Relaxed structures from a DFT study of these cases:
- bis(ethylcyclopentadienyl)ruthenium adsorbed on a full inhibitor layer of pinacolborane (bound by HBpin → BC6H12O2* + ½ H2; 2.5 per nm²) on bare Ru(0001)
- the reaction Ru(EtCp)2 → C14H17Ru* + H* (by C-H scission; Ru(EtCp)2 = bis(ethylcyclopentadienyl)ruthenium) at a full inhibitor layer of pinacolborane (bound by HBpin → BC6H12O2* + ½ H2; 2.5 per nm²) on bare Ru(0001)
- the reaction [C6H12BO2]* + Ru(EtCp)2 → EtCp* + [C6H12BO2]Ru(EtCp)* (Ru(EtCp)2 = bis(ethylcyclopentadienyl)ruthenium) at a full inhibitor layer of pinacolborane (bound by HBpin → BC6H12O2* + ½ H2; 2.5 per nm²) on bare Ru(0001)
- bis(ethylcyclopentadienyl)ruthenium adsorbed on a full inhibitor layer of pinacolborane (bound by HBpin → BC6H12O2* + ½ H2; 2.5 per nm²), less one molecule per cell, on bare Ru(0001)
- the reaction Ru(EtCp)2 → C14H17Ru* + H* (by C-H scission; Ru(EtCp)2 = bis(ethylcyclopentadienyl)ruthenium) at a full inhibitor layer of pinacolborane (bound by HBpin → BC6H12O2* + ½ H2; 2.5 per nm²), less one molecule per cell, on bare Ru(0001)

They can include metastable forms and reference structures, such as a clean host or a free molecule. Learned potentials proposed many of the starting structures, and made any amorphous part.

A slab (B3C18H36O6Ru100), relaxed in r2SCAN+rVV10 with the first 50 atoms held:
163
Lattice="13.485 0 0 -6.7425 11.6784 0 0 0 25" pbc="T T F"
Ru 0 1.557 6
Ru 2.697 1.557 6
Ru 5.394 1.557 6
Ru 8.091 1.557 6
Ru 10.788 1.557 6
Ru -1.349 3.893 6
Ru 1.348 3.893 6
Ru 4.045 3.893 6
Ru 6.742 3.893 6
Ru 9.439 3.893 6
Ru -2.697 6.229 6
Ru 0 6.229 6
Ru 2.697 6.229 6
Ru 5.394 6.229 6
Ru 8.091 6.229 6
Ru -4.046 8.564 6
Ru -1.349 8.564 6
Ru 1.348 8.564 6
Ru 4.045 8.564 6
Ru 6.742 8.564 6
Ru -5.394 10.9 6
Ru -2.697 10.9 6
Ru 0 10.9 6
Ru 2.697 10.9 6
Ru 5.394 10.9 6
Ru 1.348 0.779 8.126
Ru 4.045 0.779 8.126
Ru 6.742 0.779 8.126
Ru 9.439 0.779 8.126
Ru 12.136 0.779 8.126
Ru 0 3.114 8.126
Ru 2.697 3.114 8.126
Ru 5.394 3.114 8.126
Ru 8.091 3.114 8.126
Ru 10.788 3.114 8.126
Ru -1.349 5.45 8.126
Ru 1.348 5.45 8.126
Ru 4.045 5.45 8.126
Ru 6.742 5.45 8.126
Ru 9.439 5.45 8.126
Ru -2.697 7.786 8.126
Ru 0 7.786 8.126
Ru 2.697 7.786 8.126
Ru 5.394 7.786 8.126
Ru 8.091 7.786 8.126
Ru -4.046 10.121 8.126
Ru -1.349 10.121 8.126
Ru 1.348 10.121 8.126
Ru 4.045 10.121 8.126
Ru 6.742 10.121 8.126
Ru 5.391 1.56 10.25
Ru 4.039 3.893 10.239
Ru 9.439 3.89 10.236
Ru -2.674 6.243 10.239
Ru 0.002 6.22 10.235
Ru -1.343 8.568 10.245
Ru 1.344 8.568 10.242
Ru -2.7 10.911 10.249
Ru -0.002 1.557 10.253
Ru 2.696 1.559 10.258
Ru 8.086 1.557 10.256
Ru 10.787 1.555 10.255
Ru -1.357 3.904 10.259
Ru 1.347 3.89 10.261
Ru 6.741 3.895 10.254
Ru 2.686 6.23 10.261
Ru 5.386 6.228 10.256
Ru 8.095 6.222 10.253
Ru -4.048 8.558 10.259
Ru 4.048 8.566 10.261
Ru 6.74 8.564 10.253
Ru -5.399 10.903 10.254
Ru 0.002 10.9 10.259
Ru 2.694 10.901 10.254
Ru 5.394 10.903 10.252
Ru 1.351 0.777 12.306
Ru 4.03 0.8 12.301
Ru 6.751 0.805 12.296
Ru 9.443 0.778 12.307
Ru 12.129 0.771 12.301
Ru -0.005 3.079 12.294
Ru 2.708 3.099 12.302
Ru 5.38 3.098 12.302
Ru 8.105 3.08 12.297
Ru 10.773 3.101 12.296
Ru -1.398 5.438 12.346
Ru 1.401 5.425 12.343
Ru 9.426 5.446 12.349
Ru 4.043 5.451 12.286
Ru 6.714 5.451 12.321
Ru -2.733 7.786 12.291
Ru 2.732 7.802 12.298
Ru 5.372 7.807 12.298
Ru 8.102 7.813 12.302
Ru -4.083 10.136 12.289
Ru -1.376 10.147 12.314
Ru 1.387 10.133 12.312
Ru 4.049 10.125 12.306
Ru 6.747 10.118 12.311
Ru 0.012 7.824 12.456
B 0.051 6.47 14.059
B 8.601 5.269 14.274
B -0.196 8.866 14.264
O 7.219 5.583 14.445
O -1.417 9.588 14.429
H -0.441 3.237 14.505
O 1.27 5.95 14.564
O -1.016 5.925 14.789
H 1.64 3.304 14.947
H 5.465 3.645 14.875
H 0.662 11.65 14.904
H 5.215 0.523 15.058
H -2.028 3.573 15.223
H 7.072 3.005 15.262
H -3.122 11.496 15.337
C -0.952 3.586 15.416
O 0.555 9.025 15.415
O 9.11 4.919 15.508
H 4.799 5.9 15.522
C 6.28 3.673 15.611
C -2.098 11.543 15.717
C 1.866 3.945 15.802
H 2.924 4.211 15.75
C -0.527 4.985 15.808
C 6.766 5.105 15.754
C 1.034 5.211 15.81
C -1.508 10.152 15.78
H -3.408 9.211 16.002
C 0.773 11.347 15.951
H 1.833 11.155 16.121
H -0.721 2.864 16.203
C 5.645 6.014 16.206
H 5.942 7.062 16.192
H 8.259 7.355 16.191
C -0.014 10.079 16.246
C 8.113 5.222 16.532
H -2.06 8.181 16.486
C -2.443 9.203 16.513
H 7.195 0.496 16.588
H 5.887 3.298 16.558
H 4.621 0.306 16.718
H 1.698 3.375 16.719
H 2.586 6.332 16.756
C 1.521 6.148 16.905
H 1.011 7.108 16.853
H -2.297 5.232 16.957
C 8.383 6.643 17.009
C -1.225 5.357 17.106
H 5.316 5.746 17.213
H 8.258 3.202 17.285
H -1.024 6.389 17.391
H 9.413 6.707 17.362
H -2.595 9.507 17.55
C 8.272 4.224 17.66
C 0.159 9.686 17.701
H 7.718 6.924 17.827
H -0.901 4.701 17.917
H 1.377 5.707 17.893
H -0.307 8.726 17.92
H 1.223 9.615 17.931
H 9.225 4.39 18.165
H 7.473 4.344 18.394
H -0.282 10.443 18.352

A slab (B3C18H36O6Ru100), relaxed in r2SCAN+rVV10 with the first 50 atoms held:
163
Lattice="13.485 0 0 -6.7425 11.6784 0 0 0 25" pbc="T T F"
Ru 0 1.557 6
Ru 2.697 1.557 6
Ru 5.394 1.557 6
Ru 8.091 1.557 6
Ru 10.788 1.557 6
Ru -1.349 3.893 6
Ru 1.348 3.893 6
Ru 4.045 3.893 6
Ru 6.742 3.893 6
Ru 9.439 3.893 6
Ru -2.697 6.229 6
Ru 0 6.229 6
Ru 2.697 6.229 6
Ru 5.394 6.229 6
Ru 8.091 6.229 6
Ru -4.046 8.564 6
Ru -1.349 8.564 6
Ru 1.348 8.564 6
Ru 4.045 8.564 6
Ru 6.742 8.564 6
Ru -5.394 10.9 6
Ru -2.697 10.9 6
Ru 0 10.9 6
Ru 2.697 10.9 6
Ru 5.394 10.9 6
Ru 1.348 0.779 8.126
Ru 4.045 0.779 8.126
Ru 6.742 0.779 8.126
Ru 9.439 0.779 8.126
Ru 12.136 0.779 8.126
Ru 0 3.114 8.126
Ru 2.697 3.114 8.126
Ru 5.394 3.114 8.126
Ru 8.091 3.114 8.126
Ru 10.788 3.114 8.126
Ru -1.349 5.45 8.126
Ru 1.348 5.45 8.126
Ru 4.045 5.45 8.126
Ru 6.742 5.45 8.126
Ru 9.439 5.45 8.126
Ru -2.697 7.786 8.126
Ru 0 7.786 8.126
Ru 2.697 7.786 8.126
Ru 5.394 7.786 8.126
Ru 8.091 7.786 8.126
Ru -4.046 10.121 8.126
Ru -1.349 10.121 8.126
Ru 1.348 10.121 8.126
Ru 4.045 10.121 8.126
Ru 6.742 10.121 8.126
Ru 4.04 3.892 10.24
Ru 9.439 3.89 10.235
Ru -2.676 6.243 10.242
Ru 0.001 6.219 10.236
Ru -1.344 8.567 10.246
Ru 1.345 8.568 10.242
Ru -2.702 10.91 10.249
Ru -0.002 1.556 10.252
Ru 2.696 1.559 10.259
Ru 5.391 1.561 10.25
Ru 8.086 1.557 10.256
Ru 10.787 1.555 10.255
Ru -1.357 3.905 10.26
Ru 1.348 3.89 10.26
Ru 6.741 3.896 10.255
Ru 2.686 6.23 10.259
Ru 5.386 6.228 10.256
Ru 8.095 6.222 10.252
Ru -4.048 8.558 10.26
Ru 4.048 8.567 10.262
Ru 6.741 8.563 10.252
Ru -5.398 10.902 10.254
Ru 0.002 10.9 10.256
Ru 2.694 10.901 10.254
Ru 5.393 10.903 10.252
Ru 1.35 0.777 12.305
Ru 4.029 0.8 12.301
Ru 6.751 0.804 12.295
Ru 9.444 0.779 12.305
Ru 12.13 0.772 12.301
Ru -0.005 3.078 12.294
Ru 2.708 3.1 12.303
Ru 5.379 3.099 12.302
Ru 8.104 3.08 12.297
Ru 10.772 3.103 12.296
Ru -1.397 5.439 12.349
Ru 1.401 5.426 12.341
Ru 4.044 5.45 12.287
Ru 6.714 5.452 12.323
Ru -2.733 7.787 12.291
Ru 2.734 7.802 12.298
Ru 5.371 7.807 12.297
Ru 8.104 7.812 12.302
Ru -4.083 10.136 12.292
Ru -1.376 10.148 12.315
Ru 1.387 10.133 12.314
Ru 4.05 10.126 12.308
Ru 6.744 10.117 12.309
Ru 9.427 5.444 12.352
Ru 0.012 7.828 12.45
B 0.055 6.473 14.048
B 8.606 5.323 14.283
B -0.188 8.881 14.258
O 7.217 5.608 14.443
O -1.412 9.593 14.44
H -0.478 3.231 14.517
O 1.272 5.953 14.56
O -1.017 5.924 14.77
H 7.414 0.004 14.882
H 1.617 3.297 14.943
H 5.494 3.643 14.894
H 5.228 0.536 15.052
H 7.116 3.042 15.278
H -2.05 3.588 15.252
C -0.972 3.594 15.43
O 0.584 9.055 15.393
H -3.103 11.506 15.358
O 9.119 5.015 15.525
H 4.785 5.889 15.505
C 6.311 3.695 15.626
H 2.913 4.2 15.731
C -2.074 11.559 15.723
C 1.854 3.942 15.793
C -0.534 4.995 15.802
C 6.768 5.137 15.756
C 1.029 5.212 15.804
C -1.48 10.17 15.788
C 0.796 11.379 15.928
H -3.373 9.224 16.05
H 1.86 11.195 16.086
H -0.736 2.88 16.223
C 5.625 6.028 16.192
H 5.901 7.082 16.166
H 8.199 7.432 16.217
C 0.021 10.105 16.231
C 8.107 5.291 16.542
H -2.015 8.206 16.524
C -2.401 9.226 16.546
H 7.22 0.525 16.569
H 5.931 3.319 16.58
H 4.656 0.33 16.721
H 1.69 3.376 16.715
H 2.589 6.322 16.75
H 1.021 7.11 16.846
H -2.303 5.282 16.941
C 1.523 6.146 16.899
C 8.335 6.715 17.029
C -1.23 5.39 17.094
H 5.296 5.766 17.201
H 8.304 3.272 17.291
H -1.014 6.42 17.372
H 9.359 6.804 17.394
H -2.536 9.541 17.582
C 8.284 4.293 17.669
C 0.218 9.714 17.684
H 7.654 6.97 17.843
H -0.92 4.736 17.911
H 1.375 5.708 17.888
H -0.242 8.754 17.913
H 1.286 9.646 17.896
H 9.226 4.485 18.184
H -0.213 10.471 18.342
H 7.474 4.388 18.396

A slab (B3C18H36O6Ru100), relaxed in r2SCAN+rVV10 with the first 50 atoms held:
163
Lattice="13.485 0 0 -6.7425 11.6784 0 0 0 25" pbc="T T F"
Ru 0 1.557 6
Ru 2.697 1.557 6
Ru 5.394 1.557 6
Ru 8.091 1.557 6
Ru 10.788 1.557 6
Ru -1.349 3.893 6
Ru 1.348 3.893 6
Ru 4.045 3.893 6
Ru 6.742 3.893 6
Ru 9.439 3.893 6
Ru -2.697 6.229 6
Ru 0 6.229 6
Ru 2.697 6.229 6
Ru 5.394 6.229 6
Ru 8.091 6.229 6
Ru -4.046 8.564 6
Ru -1.349 8.564 6
Ru 1.348 8.564 6
Ru 4.045 8.564 6
Ru 6.742 8.564 6
Ru -5.394 10.9 6
Ru -2.697 10.9 6
Ru 0 10.9 6
Ru 2.697 10.9 6
Ru 5.394 10.9 6
Ru 1.348 0.779 8.126
Ru 4.045 0.779 8.126
Ru 6.742 0.779 8.126
Ru 9.439 0.779 8.126
Ru 12.136 0.779 8.126
Ru 0 3.114 8.126
Ru 2.697 3.114 8.126
Ru 5.394 3.114 8.126
Ru 8.091 3.114 8.126
Ru 10.788 3.114 8.126
Ru -1.349 5.45 8.126
Ru 1.348 5.45 8.126
Ru 4.045 5.45 8.126
Ru 6.742 5.45 8.126
Ru 9.439 5.45 8.126
Ru -2.697 7.786 8.126
Ru 0 7.786 8.126
Ru 2.697 7.786 8.126
Ru 5.394 7.786 8.126
Ru 8.091 7.786 8.126
Ru -4.046 10.121 8.126
Ru -1.349 10.121 8.126
Ru 1.348 10.121 8.126
Ru 4.045 10.121 8.126
Ru 6.742 10.121 8.126
Ru 5.391 1.561 10.25
Ru 4.04 3.891 10.24
Ru 9.439 3.89 10.235
Ru -2.676 6.243 10.24
Ru 0.002 6.219 10.235
Ru -1.344 8.567 10.246
Ru 1.345 8.568 10.242
Ru -2.701 10.91 10.249
Ru -0.002 1.556 10.252
Ru 2.696 1.559 10.258
Ru 8.087 1.557 10.256
Ru 10.788 1.556 10.255
Ru -1.357 3.904 10.26
Ru 1.348 3.89 10.26
Ru 6.741 3.895 10.255
Ru 2.686 6.23 10.26
Ru 5.386 6.229 10.256
Ru 8.095 6.222 10.252
Ru -4.048 8.558 10.259
Ru 4.048 8.567 10.262
Ru 6.74 8.563 10.252
Ru -5.398 10.903 10.254
Ru 0.002 10.9 10.256
Ru 2.694 10.901 10.254
Ru 5.393 10.903 10.252
Ru 1.35 0.777 12.305
Ru 4.029 0.8 12.301
Ru 6.752 0.804 12.295
Ru 9.444 0.779 12.305
Ru 12.13 0.772 12.302
Ru -0.005 3.079 12.294
Ru 2.708 3.1 12.302
Ru 5.38 3.098 12.303
Ru 8.105 3.08 12.297
Ru 10.772 3.103 12.296
Ru -1.397 5.439 12.347
Ru 1.399 5.425 12.342
Ru 4.044 5.449 12.287
Ru 6.714 5.452 12.322
Ru -2.733 7.787 12.291
Ru 2.735 7.801 12.298
Ru 5.371 7.807 12.297
Ru 8.104 7.812 12.302
Ru -4.082 10.135 12.292
Ru -1.376 10.148 12.315
Ru 1.386 10.133 12.314
Ru 4.05 10.125 12.308
Ru 6.744 10.117 12.309
Ru 9.427 5.445 12.352
Ru 0.013 7.828 12.452
B 0.051 6.476 14.053
B 8.608 5.327 14.282
B -0.176 8.879 14.261
O 7.218 5.609 14.44
O -1.392 9.605 14.44
H -0.512 3.25 14.524
O 1.268 5.948 14.559
O -1.019 5.942 14.787
H 1.588 3.288 14.941
H 5.501 3.642 14.903
H 0.706 11.665 14.898
H 5.261 0.542 15.072
H 7.124 3.049 15.29
H -2.071 3.617 15.278
C -0.991 3.612 15.445
O 0.592 9.038 15.401
H -3.075 11.521 15.372
O 9.121 5.023 15.526
H 4.785 5.887 15.501
C 6.317 3.701 15.634
H 2.901 4.177 15.717
C -2.046 11.564 15.738
C 1.839 3.93 15.789
C -0.537 5.009 15.815
C 6.769 5.145 15.756
C 1.028 5.209 15.805
C -1.463 10.17 15.792
C 0.822 11.359 15.944
H -3.361 9.229 16.034
H 1.883 11.166 16.108
H -0.753 2.894 16.233
C 5.625 6.036 16.187
H 5.897 7.089 16.152
H 8.199 7.445 16.194
C 0.035 10.091 16.241
C 8.109 5.307 16.541
H -2.01 8.202 16.508
C -2.392 9.224 16.536
H 7.248 0.506 16.585
H 5.939 3.329 16.59
H 4.686 0.326 16.739
H 1.678 3.368 16.712
H 2.609 6.297 16.742
H 1.053 7.108 16.844
C 1.541 6.138 16.897
H -2.294 5.316 16.969
C 8.336 6.736 17.013
C -1.218 5.412 17.112
H 5.297 5.78 17.197
H 8.303 3.295 17.308
H -0.987 6.439 17.389
H 9.361 6.83 17.375
H -2.534 9.53 17.575
C 8.287 4.32 17.676
C 0.223 9.692 17.693
H 7.656 6.999 17.825
H -0.91 4.753 17.928
H 1.392 5.703 17.887
H -0.242 8.732 17.914
H 1.289 9.621 17.912
H 9.231 4.515 18.187
H 7.48 4.424 18.405
H -0.212 10.447 18.352

A slab (B3C32H54O6Ru101), relaxed in r2SCAN+rVV10 with the first 50 atoms held:
196
Lattice="13.485 0 0 -6.7425 11.6784 0 0 0 27.5" pbc="T T F"
Ru 0 1.557 6
Ru 2.697 1.557 6
Ru 5.394 1.557 6
Ru 8.091 1.557 6
Ru 10.788 1.557 6
Ru -1.349 3.893 6
Ru 1.348 3.893 6
Ru 4.045 3.893 6
Ru 6.742 3.893 6
Ru 9.439 3.893 6
Ru -2.697 6.229 6
Ru 0 6.229 6
Ru 2.697 6.229 6
Ru 5.394 6.229 6
Ru 8.091 6.229 6
Ru -4.046 8.564 6
Ru -1.349 8.564 6
Ru 1.348 8.564 6
Ru 4.045 8.564 6
Ru 6.742 8.564 6
Ru -5.394 10.9 6
Ru -2.697 10.9 6
Ru 0 10.9 6
Ru 2.697 10.9 6
Ru 5.394 10.9 6
Ru 1.348 0.779 8.126
Ru 4.045 0.779 8.126
Ru 6.742 0.779 8.126
Ru 9.439 0.779 8.126
Ru 12.136 0.779 8.126
Ru 0 3.114 8.126
Ru 2.697 3.114 8.126
Ru 5.394 3.114 8.126
Ru 8.091 3.114 8.126
Ru 10.788 3.114 8.126
Ru -1.349 5.45 8.126
Ru 1.348 5.45 8.126
Ru 4.045 5.45 8.126
Ru 6.742 5.45 8.126
Ru 9.439 5.45 8.126
Ru -2.697 7.786 8.126
Ru 0 7.786 8.126
Ru 2.697 7.786 8.126
Ru 5.394 7.786 8.126
Ru 8.091 7.786 8.126
Ru -4.046 10.121 8.126
Ru -1.349 10.121 8.126
Ru 1.348 10.121 8.126
Ru 4.045 10.121 8.126
Ru 6.742 10.121 8.126
Ru 4.041 3.889 10.242
Ru 9.438 3.894 10.244
Ru -2.673 6.248 10.224
Ru -0.001 6.224 10.236
Ru 6.726 8.54 10.205
Ru -1.345 8.567 10.239
Ru 1.339 8.57 10.248
Ru -5.397 10.908 10.236
Ru 5.379 10.902 10.238
Ru 0 1.564 10.254
Ru 2.694 1.562 10.256
Ru 5.391 1.561 10.258
Ru 8.088 1.558 10.254
Ru 10.783 1.559 10.258
Ru -1.351 3.902 10.256
Ru 1.346 3.885 10.257
Ru 6.745 3.894 10.257
Ru 2.691 6.231 10.261
Ru 5.382 6.226 10.26
Ru 8.092 6.217 10.259
Ru -4.029 8.566 10.255
Ru 4.04 8.554 10.255
Ru -2.71 10.914 10.262
Ru -0.003 10.898 10.262
Ru 2.688 10.909 10.257
Ru 6.715 10.121 12.222
Ru 1.324 0.756 12.344
Ru 4.035 0.812 12.304
Ru 6.747 0.804 12.298
Ru 9.443 0.784 12.306
Ru 12.148 0.768 12.332
Ru 0.002 3.109 12.296
Ru 2.699 3.106 12.301
Ru 5.38 3.103 12.303
Ru 8.114 3.086 12.307
Ru 10.796 3.111 12.3
Ru -1.388 5.436 12.317
Ru 1.361 5.427 12.34
Ru 4.032 5.429 12.308
Ru 6.732 5.438 12.328
Ru 9.451 5.418 12.35
Ru -2.693 7.754 12.285
Ru 2.711 7.798 12.305
Ru 8.127 7.802 12.279
Ru -1.392 10.14 12.316
Ru 1.377 10.135 12.318
Ru -4.084 10.173 12.303
Ru 4.006 10.161 12.29
Ru 5.426 7.837 12.44
Ru 0.01 7.823 12.476
H 4.08 6.988 13.384
B 8.557 4.953 14.212
H 8.444 7.951 14.197
C 6.206 8.61 14.211
B -0.145 9.039 14.206
B 0.039 6.7 14.251
O -1.463 9.539 14.45
O 7.259 5.48 14.494
O 1.238 5.984 14.503
H 6.84 0.373 14.598
H -0.861 1.577 14.641
C 7.598 8.559 14.606
Ru 7.057 10.725 14.619
H 5.214 3.834 14.792
H 4.655 0.417 14.933
H -0.817 3.914 14.882
H 3.562 8.662 14.945
H 1.767 1.242 15.043
H 6.696 2.886 15.012
H 3.695 10.388 15.099
H 1.395 3.446 15.175
O -0.809 6.542 15.335
C 5.542 9.293 15.322
O 0.678 9.464 15.254
O 9.03 4.344 15.362
C -0.424 1.038 15.48
C 6.044 3.626 15.482
C 4.07 9.444 15.521
H -3.439 11.099 15.487
C 7.164 0.153 15.625
H 8.254 0.213 15.641
H 2.927 4.184 15.649
C 0.987 0.882 15.708
H 5.032 6.116 15.716
C -2.411 11.393 15.709
C 6.784 4.919 15.765
C -1.527 10.171 15.768
C 1.867 4.107 15.902
C -1.018 4.234 15.911
C 1.235 5.475 15.877
C 7.779 9.154 15.902
H -2.094 4.401 15.986
C -0.026 10.453 16.068
C -0.285 5.517 16.23
H 3.04 6.555 16.199
H -2.991 8.682 16.164
H 6.75 0.919 16.281
H 10.407 0.348 16.396
H 5.62 3.204 16.396
C 5.862 5.933 16.401
H 8.702 6.783 16.385
C 6.499 9.552 16.354
H 10.61 2.064 16.461
C 8.151 4.693 16.471
H -4.792 9.207 16.468
H -0.72 3.433 16.589
H 6.36 6.883 16.586
H 1.592 7.472 16.604
H 4.343 0.234 16.673
C 2.054 6.486 16.656
C -2.123 9.1 16.67
C 12.401 0.971 16.751
H -1.428 8.279 16.814
C 10.933 1.136 16.95
H 1.772 3.652 16.891
H 7.981 2.602 16.982
C 3.697 9.329 16.993
C 1.151 0.706 17.115
C 8.712 5.961 17.099
H 2.618 9.303 17.101
H 5.459 5.549 17.342
H 6.295 10.027 17.3
H 9.746 5.775 17.389
H 4.103 8.409 17.421
C 8.162 3.558 17.47
C 0.314 10.28 17.541
H 2.094 0.531 17.616
H -2.424 9.508 17.637
H 4.083 10.164 17.577
C -0.1 0.789 17.736
C -0.56 5.914 17.67
H 2.172 6.191 17.701
H -1.637 5.96 17.836
H 0.285 9.235 17.848
H 1.302 10.685 17.756
H -0.129 6.88 17.926
H 9.137 3.513 17.957
H 8.147 6.255 17.986
H -0.407 10.836 18.145
H 7.404 3.716 18.241
H -0.146 5.16 18.344
C 10.495 1.128 18.408
H 9.409 1.19 18.493
H -0.283 0.666 18.796
H 10.814 0.216 18.917
H 10.925 1.973 18.952

A slab (B3C32H54O6Ru101), relaxed in r2SCAN+rVV10 with the first 50 atoms held:
196
Lattice="13.485 0 0 -6.7425 11.6784 0 0 0 27.5" pbc="T T F"
Ru 0 1.557 6
Ru 2.697 1.557 6
Ru 5.394 1.557 6
Ru 8.091 1.557 6
Ru 10.788 1.557 6
Ru -1.349 3.893 6
Ru 1.348 3.893 6
Ru 4.045 3.893 6
Ru 6.742 3.893 6
Ru 9.439 3.893 6
Ru -2.697 6.229 6
Ru 0 6.229 6
Ru 2.697 6.229 6
Ru 5.394 6.229 6
Ru 8.091 6.229 6
Ru -4.046 8.564 6
Ru -1.349 8.564 6
Ru 1.348 8.564 6
Ru 4.045 8.564 6
Ru 6.742 8.564 6
Ru -5.394 10.9 6
Ru -2.697 10.9 6
Ru 0 10.9 6
Ru 2.697 10.9 6
Ru 5.394 10.9 6
Ru 1.348 0.779 8.126
Ru 4.045 0.779 8.126
Ru 6.742 0.779 8.126
Ru 9.439 0.779 8.126
Ru 12.136 0.779 8.126
Ru 0 3.114 8.126
Ru 2.697 3.114 8.126
Ru 5.394 3.114 8.126
Ru 8.091 3.114 8.126
Ru 10.788 3.114 8.126
Ru -1.349 5.45 8.126
Ru 1.348 5.45 8.126
Ru 4.045 5.45 8.126
Ru 6.742 5.45 8.126
Ru 9.439 5.45 8.126
Ru -2.697 7.786 8.126
Ru 0 7.786 8.126
Ru 2.697 7.786 8.126
Ru 5.394 7.786 8.126
Ru 8.091 7.786 8.126
Ru -4.046 10.121 8.126
Ru -1.349 10.121 8.126
Ru 1.348 10.121 8.126
Ru 4.045 10.121 8.126
Ru 6.742 10.121 8.126
Ru 5.39 1.563 10.244
Ru 4.041 3.887 10.232
Ru 6.746 3.892 10.249
Ru 9.442 3.894 10.242
Ru -2.676 6.248 10.245
Ru -0.002 6.229 10.242
Ru 5.381 6.212 10.247
Ru -4.038 8.555 10.25
Ru -1.34 8.567 10.239
Ru 1.339 8.57 10.236
Ru 6.73 8.55 10.228
Ru -5.398 10.908 10.237
Ru -2.693 10.914 10.24
Ru 5.392 10.895 10.245
Ru -0.007 1.563 10.253
Ru 2.695 1.565 10.256
Ru 8.088 1.557 10.259
Ru 10.792 1.558 10.262
Ru -1.358 3.906 10.252
Ru 1.343 3.896 10.265
Ru 2.689 6.232 10.265
Ru 8.089 6.225 10.265
Ru 4.036 8.567 10.263
Ru 0.002 10.9 10.26
Ru 2.705 10.905 10.27
Ru 1.388 0.795 12.292
Ru 4.03 0.803 12.291
Ru 6.753 0.79 12.295
Ru 9.399 0.786 12.305
Ru 0.018 3.123 12.282
Ru 2.701 3.111 12.302
Ru 5.377 3.098 12.294
Ru 8.109 3.081 12.293
Ru 10.756 3.143 12.292
Ru -1.39 5.44 12.343
Ru 4.026 5.412 12.3
Ru 6.725 5.427 12.322
Ru -2.711 7.783 12.288
Ru 2.674 7.812 12.307
Ru 8.1 7.798 12.282
Ru 1.377 10.139 12.31
Ru 4.053 10.135 12.342
Ru 6.766 10.128 12.26
Ru -4.054 10.164 12.252
Ru -1.372 10.152 12.305
Ru 12.153 0.753 12.432
Ru 1.364 5.429 12.36
Ru 9.428 5.435 12.363
Ru 5.382 7.792 12.4
Ru 0.015 7.829 12.487
H 4.034 6.951 13.324
H 11.999 1.827 13.894
B 0.034 6.554 14.155
H 8.068 8.61 14.219
B 8.583 5.213 14.287
C 5.782 8.391 14.311
B -0.444 8.841 14.268
O -1.783 9.37 14.34
O 7.189 5.439 14.492
H -0.678 3.524 14.607
C 12.172 0.969 14.694
H 5.492 3.384 14.746
O 1.226 6.014 14.691
C 7.103 8.807 14.715
Ru 5.774 10.612 14.652
H 2.886 8.961 14.772
H 6.58 0.057 14.921
H 1.416 3.391 14.934
O -1.054 6.139 14.93
H 4.312 0.228 15.005
H 7.141 2.771 15.001
H 0.864 1.158 15.168
H -3.878 10.913 15.167
H 10.056 0.576 15.265
C 6.341 3.368 15.447
H -2.236 3.911 15.356
C 4.914 8.767 15.418
C -0.123 0.855 15.5
C -1.162 3.838 15.537
O 9.127 4.833 15.499
H 3.27 7.442 15.52
O 0.168 9.116 15.484
C 11.097 0.571 15.564
H 4.781 5.533 15.588
C 3.456 8.517 15.6
C -2.903 11.131 15.615
C 6.771 4.791 15.741
C -2.064 9.875 15.689
C 1.671 3.941 15.842
H 2.749 4.122 15.822
H -3.722 8.538 15.751
C -0.63 5.18 15.946
C 0.943 5.266 15.922
C 7.06 9.403 16.011
C -0.05 11.454 15.974
C -0.623 10.072 16.248
H 1.018 11.441 16.203
H -0.977 3.087 16.304
C 5.605 5.57 16.308
C -2.833 8.743 16.349
H 5.998 2.877 16.361
H -2.241 7.83 16.363
C 8.112 4.872 16.542
H 5.853 6.614 16.485
C 5.73 9.336 16.459
H -5.584 9.816 16.548
H 6.209 0.533 16.594
H 8.086 7.033 16.615
H -3.069 11.529 16.621
H 1.436 3.322 16.711
C 11.589 0.62 16.923
C 12.953 0.779 16.899
H 8.406 2.76 16.919
C 2.938 9.057 16.923
H 2.58 6.169 16.978
H 1.869 8.91 16.979
H 3.135 10.129 17.005
H -2.356 5.528 17.125
C 1.499 6.08 17.076
H 1.069 7.079 17.092
H 5.268 5.117 17.245
C -1.276 5.568 17.264
C 8.257 6.192 17.285
H -3.143 8.997 17.365
H 5.369 9.728 17.396
C 8.366 3.699 17.47
H -0.994 6.565 17.597
H 9.267 6.273 17.689
C -0.523 9.759 17.732
H 10.975 0.487 17.804
H 3.406 8.557 17.776
H -0.72 8.708 17.938
H 1.061 1.662 17.996
H 9.326 3.838 17.971
H -1.003 4.851 18.041
H 1.284 5.586 18.026
H -5.644 11.605 17.955
C 0.412 0.779 18.054
H 7.55 6.258 18.114
H 0.468 10.011 18.108
H 7.587 3.632 18.234
H -1.251 10.361 18.283
C -0.266 0.731 19.416
H 12.546 1.581 19.547
H 5.883 11.499 19.529
H 0.469 0.753 20.221
